DFT results

Li3Te4TaO12 (space group P1), under biaxial strain of -0.75% in the (001) plane
functional: GLLB-SC
calculated band-gap energy: 4.9 eV

CaGa5 (space group F-43m)
functional: PBEsol
N(E_F): 0.595 states/eV per atom

BaPbH6 (space group R-3m)
functional: WC
remark: without LO-TO splitting
ω_max(Γ): 1369 1/cm

NbWAl (space group P-6m2)
functional: r2SCAN
N(E_F): 0.630 states/eV per atom
mean Fermi velocity ⟨v_F⟩: 4.569 10⁵ m/s

Cu3Co (space group Pmm2)
functional: PBEsol
net magnetization: 0.4 Bohr magnetons per atom

SiIn (space group Fm-3m)
functional: PBEsol
V/N: 21 Å^3/atom

SrAl2ZrO6 (space group I-42m), pressure: 5 GPa
functional: PBEsol
volume change: -2.403 %

Ta3Nb3Ga2 (space group Pmm2)
functional: AM05
near-Fermi-level density of states (DOS, window half-width ≈ 0.2 eV): 1.337 states/eV per atom

L12 Ni3Pt (space group Pm-3m)
functional: PBEsol
Debye temperature from elastic constants: 408.1 K

HfZrC2 (space group P4/mmm)
functional: PET-OMat-S (machine-learned potential)
relative energy E_rel (reference: R-3m ordering): 2.001 meV/atom

AuAg7InPb (space group Pm)
functional: PBEsol
⟨d⟩ from the Pb site to its 12 NNs: 3.057 Å

NiPd (space group R-3m)
functional: AM05
near-Fermi-level density of states (DOS, window half-width ≈ 0.2 eV): 1.732 states/eV per atom
mean Fermi velocity ⟨v_F⟩: 2.733 10⁵ m/s
spin polarization ratio near the Fermi energy: -78.14 %
largest single-site spin moment (m_max): 0.820 μB

ScGaGeSiO7 (space group P1), (001) in-plane biaxial strain of -3%, no out-of-plane cell relaxation
functional: r2SCAN
calculated lowest direct band-gap energy E_dir: 5.032 eV

InGaN2 (space group Pmmn)
functional: PBE
remark: doubtful: it includes the strain energy of another functional's geometry
ΔH_f: 0.1 eV per atom

GeBi2Te4, two-dimensional crystal, -1% uniaxial strain along the shortest lattice vector
functional: r2SCAN
reciprocal of the direction-averaged inverse hole effective mass: 0.477 m_e
energy relative to the unstrained structure: 0.645 meV/atom
uniaxial stress (tension positive): -0.837 N/m

rhombohedral aluminium carbide (space group R-3m), under biaxial strain of +3% in the (0001) plane
functional: r2SCAN
energy relative to the unstrained structure: 26.64 meV/atom
mean in-plane stress σ_∥ (positive = tensile): 11.83 GPa

LiVNbO4 (space group P4322)
functional: LDA
remark: not the ground state
largest single-site spin moment (m_max): 2.174 μB

CaMn2Sb2 (space group P-3m1), under biaxial strain of -0.8% in the (0001) plane
functional: PBEsol
remark: doubtful
near-Fermi-level density of states (DOS, window half-width ≈ 0.2 eV): 0.328 states/eV per atom

Li2TaNbO6 (space group R3), R3 order with 50% unlike pairs
functional: MACE-MPA-0 (machine-learned potential)
ΔH_f: -2.7 eV per atom

SnCuO2, two-dimensional crystal
functional: PBE+SOC
remark: doubtful
WF: 5.2 eV

SnGe7 (space group Cm)
functional: GFN1-xTB (tight binding)
V/N: 25 Å^3/atom

Li2PtOsO6 (space group R-3), (0001) in-plane biaxial strain of -3%, no out-of-plane cell relaxation
functional: MACE-MPA-0 (machine-learned potential)
energy relative to the unstrained structure: 19.74 meV/atom
mean in-plane stress σ_∥ (positive = tensile): -11.12 GPa

PtPdNi2Si4 (space group Pm)
functional: PET-MAD-S 1.6 (machine-learned potential)
V/N: 13 Å^3/atom

RuCo (space group Pm-3m)
functional: PBEsol
near-Fermi-level density of states (DOS, window half-width ≈ 0.2 eV): 1.703 states/eV per atom
mean Fermi velocity ⟨v_F⟩: 3.143 10⁵ m/s
spin polarization ratio near the Fermi energy: -52.90 %
largest single-site spin moment (m_max): 1.287 μB
ΔE relative to P3m1: 225.3 meV/atom

Ga3As2Sb (space group C2221)
functional: optB88-vdW
remark: doubtful: it includes the strain energy of another functional's geometry
relative energy E_rel (reference: I-4m2 ordering): -5.905 meV/atom

Pb5STe4 (space group I4/mmm), uniaxial strain ε = +3% along [100]
functional: PBE
lattice parameter c: 32.20 Å
density: 7.666 g/cm^3
mean distance to the closest neighbouring atom: 3.150 Å
shortest S–neighbor distance in the first coordination shell: 2.973 Å
maximum first-shell bond length around sulfur: 3.260 Å
mean lateral strain ε_lat: -0.882 %

Zr2Nb3N5 (space group I4/mmm)
functional: r2SCAN
near-Fermi-level density of states (DOS, window half-width ≈ 0.2 eV): 0.397 states/eV per atom

Li2Fe2PAs (space group P4mm), magnetic moments reversed on every other (100) plane
functional: LAK
remark: doubtful: it includes the strain energy of another functional's geometry
total energy with respect to the ferromagnetically initialised solution: -160.8 meV per Fe atom

CrPdOSe (space group Cm), [010], [100] shear strain component = +3.38%
functional: LAK
near-Fermi-level density of states (DOS, window half-width ≈ 0.4 eV): 0.443 states/eV per atom
largest single-site spin moment (m_max): 2.755 μB

Sn2SeTe, sheet
functional: PBE
ionization potential (IP): 4.0 eV

SrPbHf2O6 (space group Pmm2), fixed BaPbHf2O6 cell
functional: PBE0@PBE
calculated lowest direct band-gap energy E_dir: 5.521 eV

Pb4S2SeTe (space group Pm), under biaxial strain of +1.5% in the (100) plane
functional: PBE
remark: doubtful: the gap is so narrow that the bands may be inverted
average electron effective mass: 0.33 m_e